AgCuS₆ in P-1, no. 2, neutral S vacancy (next to 2 Cu and 1 S), simulation box of 32 atoms by HSE12s → density of states within about 0.4 eV of the Fermi level 0.272 states/eV per atom
CoNi₂Al₂, slab model of the (001) surface, film thickness ~7 Å, plane indexed on the ordered lattice, Cu replacing the outermost Ni atoms by r²SCAN → work function 4.6 eV
Cr₃AgO₈ in P-1, no. 2, vanadium dopant on a Cr site (6-fold site), 1/9 substitution by HSE → substitution energy -1.3 eV
Hf₂In₄Ga in P4/mbm, no. 127, neutral interstitial Ga, simulation box of 28 atoms by revTPSS (remark: doubtful) → refractive index at 589 nm 3.836
Nb2Ir2In in P4/mbm, (101) surface, 9.6 Å film by HSE (remark: doubtful: it includes the strain energy of another functional's geometry) → surface energy 2.3 J/m²
Y3CoAl3Sn2 in P-62m, (10-10) surface, 6.2 Å film by rMS-RPBEl (remark: doubtful: it includes the strain energy of another functional's geometry) → surface energy 1.0 J/m²
MgAuIn in F-43m by r2SCAN+SOC → density of states within about 0.2 eV of the Fermi level 0.381 states/eV per atom, mean Fermi velocity 10.72 10⁵ m/s
CuMnBiSe₃ in P2₁/m, no. 11 by HSE (remark: not the ground state) → theoretical band gap 0.8 eV
W₃Mo₃Cr₂N₈ in P3m1, no. 156, C dopant on a N site (site 8 of 8), C doping level: 12.5% by rev-vdW-DF2 → density of states within about 0.4 eV of the Fermi level 0.466 states/eV per atom
Ti₄Co₃ in R-3, no. 148, neutral Ti vacancy (next to 6 Co and 2 Ti), simulation box of 28 atoms by GGA-PBEsol → density of states within about 0.4 eV of the Fermi level 1.163 states/eV per atom, net spin moment of the cell 0.000 μB, largest spin moment on one atom 0.000 μB
In₅N₃P₂ in Cm, no. 8, Sn dopant on an In site (site 3 of 5), 1/15 substitution by GGA-PBEsol → density of states within about 0.4 eV of the Fermi level 0.091 states/eV per atom
LiIn2BiSe2 in I-4m2 by PET-OMAD-S (machine-learned potential) → bulk modulus 32 GPa